| compound | space group | case | theory | result |
|---|---|---|---|---|
| C₁₀H₁₂O₈ | P1̄ | external pressure of 4 GPa | HSE06+D3 | longest distance from C to its first shell of neighbours 1.486 Å; change in volume -15.88 % |
| C₂As₂F₁₂N₂Te₄ | P2₁/c | external pressure of 3 GPa | r2SCAN+D3(BJ) | longest distance from C to its first shell of neighbours 1.155 Å; change in volume -12.05 % |
| Ti₂V₂C₃ | C2/m | (001) in-plane biaxial strain of -1.5% | r²SCAN | longest distance from C to its first shell of neighbours 2.154 Å; strain normal to the (001) plane 0.819 % |
| C₂₂H₁₂S₂ | P2₁ | external pressure of 2 GPa | r2SCAN+D3(BJ) | longest distance from C to its first shell of neighbours 1.436 Å; change in volume -10.98 % |
| C₈H₁₂N₄ | P1̄ | ε_[001] = +2.4%, uniaxial | HSE06+D3 | longest distance from C to its first shell of neighbours 1.528 Å |
| C₄H₈N₁₀O₈ | P1̄ | external pressure of 1 GPa | r2SCAN+D3(BJ) | longest distance from C to its first shell of neighbours 1.444 Å; change in volume -4.342 % |
| C10H11NTe | P-1 | - | r2SCAN+D3(BJ) | longest distance from C to its first shell of neighbours 1.414 Å |
| C₂ClNO | P1̄ | external pressure of 1.5 GPa | HSE06+D3 | longest distance from C to its first shell of neighbours 1.194 Å; change in volume -13.86 % |
| C₆F₄I₂ | P2₁/c | external pressure of 1 GPa | HSE06+D3 | longest distance from C to its first shell of neighbours 1.384 Å; change in volume -9.318 % |
| C6N4 | P21/c | +1.6% biaxial strain in the (010) plane | r2SCAN+D3(BJ) | longest distance from C to its first shell of neighbours 1.418 Å; strain normal to the (010) plane -1.257 % |
| C7H5NO5 | P-1 | -0.8% biaxial strain in the (100) plane | HSE06+D3 | longest distance from C to its first shell of neighbours 1.463 Å; strain normal to the (100) plane 1.151 % |
| C₁₂H₄Cl₄S₄ | P2₁/c | external pressure of 3 GPa | r2SCAN+D3(BJ) | longest distance from C to its first shell of neighbours 1.412 Å; change in volume -13.20 % |